Al₂CuRh (Fm-3m, No. 225) by GGA-PBE -> bulk modulus 156 GPa
fcc Y (Fm-3m) by GGA-PBEsol -> bulk modulus 42 GPa [experiment: Y (hcp, P63/mmc): bulk modulus = 40 GPa (equation of state fit)]
CdCaAsBr (P-6m2, No. 187) by GGA-PBEsol -> bulk modulus 39 GPa
B2 MnNi (Pm-3m) by PET-OMat-S (machine-learned potential) -> bulk modulus 162 GPa